PbGeSi16C2 (space group Cm) by DFT (LDA) (remark: doubtful: it includes the strain energy of another functional's geometry) -> energy of mixing from GeSi8C and PbSi8C in the R3m structure -4.354 meV/atom